1. orthorhombic MgPbGeO4 [Pmc21, orthorhombic]: r2SCAN+rVV10 volume per atom 12.7 A^3/atom
2. hexagonal TaRu3 [P63/mmc, hexagonal]: HSEsol+SOC DOS near EF (about ±0.2 eV) 0.738 states/eV per atom
3. AlTaO4 [F-43m]: LDA calculated direct band gap 4.862 eV
4. cubic Cd3HgS4 [P-43m, cubic]: GGA-PBEsol volume per atom 25.0 A^3/atom
5. monoclinic CdSn2O2Br2 [C2/m, monoclinic]: DD-RSH-CAM calculated band gap 3.35 eV
6. CaWO4 [I41/a], +1.5% biaxial strain in the (001) plane, other dimensions held: r²SCAN ⟨dNN⟩ 1.901 Å, distance from oxygen to the closest atom in its first coordination shell 1.791 Å, d_max from O to its first coordination shell 1.791 Å
7. Li2InGaS4 [I-4]: r2SCAN+D3(BJ)-ATM volume per atom 21.0 A^3/atom
8. stannite Cu2HgGeS4, -0.75% uniaxial strain along [110]: r²SCAN (remark: without LO-TO splitting) highest optical phonon frequency at Γ 375 cm-1
9. orthorhombic In2Al3As2Sb3 [Imm2, orthorhombic], on the lattice of In2Ga3As2Sb3: PET-MAD-S 1.6 (machine-learned potential) lowest q = 0 optical phonon frequency ν_opt (minus sign if imaginary) 37.83 cm-1
10. monoclinic CsRbAl2S4 [C2, monoclinic], -1% uniaxial strain along [010]: MACE-MPA-0 (machine-learned potential) volume per atom 30.8 A^3/atom
11. VWP2 [P-3m1]: r²SCAN volume per atom 13.8 A^3/atom
12. Li4HgP2 [R-3m]: PET-OMAD-S (machine-learned potential) Voigt–Reuss–Hill shear modulus 20.48 GPa, Hill-averaged Young's modulus 51.30 GPa, single-crystal elastic constant C11 74.72 GPa, single-crystal elastic constant C12 11.42 GPa, single-crystal elastic constant C13 8.15 GPa, single-crystal elastic constant C33 109.1 GPa
13. tetragonal La2PtSe [P4/mmm, tetragonal]: r2SCAN+SOC DOS near EF (about ±0.2 eV) 0.920 states/eV per atom, average Fermi velocity 4.057 10⁵ m/s
14. rhombohedral Pt3Te2 [R32, rhombohedral]: HISS volume per atom 20.8 A^3/atom
15. tetragonal Cs2SeCl4Br2 [I4/mmm, tetragonal], +1.5% biaxial strain in the (001) plane: r²SCAN strain energy per atom 0.832 meV atom⁻¹, average in-plane normal stress (+ tensile, − compressive) 0.262 GPa
16. trigonal CaLa2Te3 [P-3m1, trigonal], +1.8% shear strain between [0001] and [1-100]: HSE06 calculated band gap 0.00 eV
17. monoclinic Mg2Zn2CdS2Te3 [Cm, monoclinic]: HSE06 calculated band gap 1.89 eV
18. MgY2O4 [Imma]: HSE06 formation energy -3.32 eV per atom
19. La3YS8 [P1]: PBE0 calculated direct band gap 3.662 eV
20. tetragonal HfTa2W3C6 [P4/mmm, tetragonal]: r²SCAN formation energy -0.32 eV per atom
21. monoclinic Na3RbAg2Bi2 [Pm, monoclinic]: PET-OMat-S+D3(BJ) (machine-learned potential) formation energy -0.22 eV per atom
22. trigonal NaGeAs [P3m1, trigonal]: PBEsol+D3 formation energy -0.26 eV per atom
23. Na2CsNbO4 [I-42m], on the lattice of Na2TlNbO4: GAM (remark: without LO-TO splitting) highest optical phonon frequency at Γ 784 cm-1
24. tetragonal CdZn2STe2 [I-4m2, tetragonal], -3% uniaxial strain along [001]: HSE06 volume per atom 27.4 A^3/atom